Ge3S2Te4 in #156, pressure: 1 GPa / PBEsol / density of electronic states g(E) within roughly 0.2 eV on either side of the Fermi level: 0.661 states/eV per atom
MnFeGe2 in #123, under biaxial strain of -2.25% in the (100) plane, other dimensions fixed / r2SCAN (remark: doubtful: this method may have relaxed the cell to another structure than the given one) / density of electronic states g(E) within roughly 0.2 eV on either side of the Fermi level: 0.620 states/eV per atom / average band velocity magnitude at EF: 3.775 10⁵ m/s / degree of spin polarisation around EF: -20.42 % / largest local magnetic moment (spin contribution): 3.257 Bohr magnetons / mean in-plane normal stress in the tension-positive convention: -6.197 GPa
Ti3VCrN5 in R3m, +1% biaxial strain in the (0001) plane / PBEsol / density of electronic states g(E) within roughly 0.2 eV on either side of the Fermi level: 0.492 states/eV per atom / degree of spin polarisation around EF: -0.22 % / largest local magnetic moment (spin contribution): 1.896 Bohr magnetons / strain energy per atom: 3.148 meV per atom / mean in-plane normal stress in the tension-positive convention: 5.554 GPa
Sc2InS in #166, +3% strain applied along the [1-100] axis / LDA / density of electronic states g(E) within roughly 0.2 eV on either side of the Fermi level: 0.491 states/eV per atom / average band velocity magnitude at EF: 3.951 10⁵ m/s / strain energy per atom: 5.654 meV per atom / stress along the uniaxial loading direction (positive for tension): 3.003 GPa
VCrMoMn in #131 / PBEsol / density of electronic states g(E) within roughly 0.2 eV on either side of the Fermi level: 0.689 states/eV per atom / degree of spin polarisation around EF: -9.76 % / largest local magnetic moment (spin contribution): 0.456 Bohr magnetons
Co4NiAg3 in #166 / PBEsol / density of electronic states g(E) within roughly 0.2 eV on either side of the Fermi level: 1.154 states/eV per atom / degree of spin polarisation around EF: -74.32 % / largest local magnetic moment (spin contribution): 1.834 Bohr magnetons
CuSn3O4 in #107 / r2SCAN+D3(BJ) (remark: not the ground state) / density of electronic states g(E) within roughly 0.2 eV on either side of the Fermi level: 0.200 states/eV per atom / degree of spin polarisation around EF: -36.21 % / largest local magnetic moment (spin contribution): 0.633 Bohr magnetons
NbVRu4Zn2 in #123 / LDA / density of electronic states g(E) within roughly 0.2 eV on either side of the Fermi level: 0.653 states/eV per atom
MnRh2Al4 in #166, constrained to the MnCo2Al4 lattice / LDA / density of electronic states g(E) within roughly 0.2 eV on either side of the Fermi level: 0.397 states/eV per atom / degree of spin polarisation around EF: -21.69 % / largest local magnetic moment (spin contribution): 2.494 Bohr magnetons
TiNbAs in P4/nmm, on the lattice of TiNbSb / HISS / density of electronic states g(E) within roughly 0.2 eV on either side of the Fermi level: 0.411 states/eV per atom
HfPtTe4 in #10 / LDA (VWN) / density of electronic states g(E) within roughly 0.2 eV on either side of the Fermi level: 0.425 states/eV per atom
K2NiF4-type Sr2VO4 / MGGAC / density of electronic states g(E) within roughly 0.2 eV on either side of the Fermi level: 0.280 states/eV per atom / degree of spin polarisation around EF: 99.42 % / largest local magnetic moment (spin contribution): 1.010 Bohr magnetons